Computed values

an excess Sb atom dissolved in porous OSG (SiCOH) at two methyl groups per three Si (0 charge state, average over supercells) was studied in r2SCAN meta-GGA (remark: the glass is a bond-switching model; charge or spin leaves the guest in some cells; a saddle is unconfirmed), where its Bader atomic charge of Sb at the TS of the hop equals 0.17 e, its total magnetisation at the diffusion saddle point equals 1 μB, its closest-atom distance from Sb in the transition-state configuration for migration equals 2.26 Å and its host strain energy at the saddle point of the hop equals 2.41 eV.
Sb single atom + 2 V_S (adjacent, both top layer) in free-standing 1H-MoS2 monolayer (adsorbed from above) was studied in r2SCAN+rVV10, where its QB(Sb) equals 0.13 e, its Hirshfeld moment on Sb equals 0.18 μB, its total magnetization equals 1 μB and its shortest antimony–molybdenum distance equals 2.72 Å.
single Sb atom on free-standing monolayer 1H-WS2 with one S of the top layer substituted by O (adsorbed from above) was studied in r2SCAN+rVV10, where its QB(Sb) equals 0.11 e, its Hirshfeld moment on Sb equals 2.68 μB, its total magnetization equals 3 μB and its shortest antimony–oxygen distance equals 3.08 Å.
Within r2SCAN+rVV10, single Sb atom on free-standing monolayer 1H-MoTe2 with one Te of the top layer substituted by O (adsorbed from below) is found to have a QB(Sb) of 0.04 e, a Hirshfeld moment on Sb of 2.21 μB, a total magnetization of 3 μB and a shortest antimony–tellurium distance of 3.37 Å.
Within r2SCAN meta-GGA, antimony on the tungsten sublattice at the γus configuration for (112) slip by 1/2[11-1] in W (#229) is found to have a Bader charge on Sb at the site closest to the fault plane of -0.38 e, a dNN(Sb), site closest to fault plane of 2.752 Å, a Bader charge of Sb far from the fault of -0.35 e, a Sb nearest-neighbour distance far from the fault plane of 2.803 Å and a ΔV_rel at a site remote from the fault plane of 3.2 Å3.
one Sb adatom on free-standing monolayer h-BN with a Stone-Wales defect (adsorbed from above) was studied in r2SCAN+rVV10 (remark: the atom heals the defect), where its QB(Sb) equals 0.02 e, its Hirshfeld moment on Sb equals 0.86 μB, its total magnetization equals 1 μB and its shortest antimony–nitrogen distance equals 2.38 Å.
Within r2SCAN meta-GGA, antimony on a gallium site at a coherent twin boundary (CTB) on (111) in GaSb (#216) (rotational twin, charge state 0) is found to have a Bader charge on Sb at the site closest to the fault plane of 0.18 e, a dNN(Sb), site closest to fault plane of 2.93 Å, a Bader charge of Sb far from the fault of 0.18 e, a Sb nearest-neighbour distance far from the fault plane of 2.935 Å and a ΔV_rel at a site remote from the fault plane of 23.5 Å3.
Within r2SCAN+rVV10, single Sb atom on S-deficient freestanding monolayer 1T-PtS2, one S atom removed from the top surface (adsorbed from above) is found to have a QB(Sb) of 0.75 e, a Hirshfeld moment on Sb of 0.17 μB, a total magnetization of 1 μB and a shortest antimony–platinum distance of 2.61 Å.
Within r2SCAN (VASP), antimony at a substitutional silicon site at the extrinsic stacking fault on the (111) plane in Si (#227) (in the q = +1 charge state) is found to have a Bader charge on Sb at the site closest to the fault plane of -0.4 e, a d_min(Sb–Si) at the site closest to the fault plane of 2.554 Å, an off-center displacement of Sb at the site closest to the fault plane of 0.01 Å, a Bader charge of Sb far from the fault of -0.4 e, a smallest antimony–silicon separation well away from the fault of 2.560 Å and an off-site shift Δr(Sb) at a site remote from the fault of 0.00 Å.
Antimony at a substitutional germanium site at the extrinsic stacking fault on the (111) plane in Ge (#227) (in the q = +1 charge state) was studied in r2SCAN (VASP), where its Bader charge on Sb at the site closest to the fault plane equals 0.0 e, its d_min(Sb–Ge) at the site closest to the fault plane equals 2.627 Å, its off-center displacement of Sb at the site closest to the fault plane equals 0.00 Å, its Bader charge of Sb far from the fault equals 0.0 e, its smallest antimony–germanium separation well away from the fault equals 2.634 Å and its off-site shift Δr(Sb) at a site remote from the fault equals 0.00 Å.
Sb solute atom at an O lattice site near the I1 SF on (0001) of ZnO (#186) (in the q = -1 charge state) was studied in r2SCAN meta-GGA, where its Bader charge on Sb at the site closest to the fault plane equals -0.65 e, its dNN(Sb), site closest to fault plane equals 2.432 Å, its Bader charge of Sb far from the fault equals -0.66 e and its Sb nearest-neighbour distance far from the fault plane equals 2.433 Å.
Within r2SCAN+rVV10, one Sb atom on free-standing monolayer 1H-WSe2 with two neighbouring empty Se columns (where it lands) is found to have a QB(Sb) of 0.05 e, a Hirshfeld moment on Sb of 0.24 μB, a total magnetization of 1 μB and a shortest antimony–tungsten distance of 2.74 Å.
Sb replacing N at the I2 fault, (0001) plane, in AlN (#186) (in the q = 0 charge state) was studied in r2SCAN meta-GGA, where its Bader charge on Sb at the site closest to the fault plane equals -2.17 e, its dNN(Sb), site closest to fault plane equals 2.355 Å, its Bader charge of Sb far from the fault equals -2.20 e, its Sb nearest-neighbour distance far from the fault plane equals 2.357 Å and its ΔV_rel at a site remote from the fault plane equals 24.5 Å3.
The Sb_Sn-Va_Sn complex in tetragonal rutile SnO2 (charge -3, atom: Sb with 6 O at 1.89 to 2.07 Å, part of the defect) was studied in r2SCAN meta-GGA, where its ground-state q_Bader(Sb) equals 3.06 e.
Within r2SCAN meta-GGA, the point defect Sb_N in GaN (charge 0, atom: Sb with 4 Ga at 2.37 to 2.38 Å, part of the defect) is found to have a ground-state q_Bader(Sb) of -0.66 e.
Within r2SCAN meta-GGA, Sb on As's site at the intrinsic stacking fault on (111) in AlAs (F-43m) (charge 0) is found to have a Bader charge on Sb at the site closest to the fault plane of -1.94 e, a dNN(Sb), site closest to fault plane of 2.607 Å, a Bader charge of Sb far from the fault of -1.94 e, a Sb nearest-neighbour distance far from the fault plane of 2.604 Å and a ΔV_rel at a site remote from the fault plane of 11.9 Å3.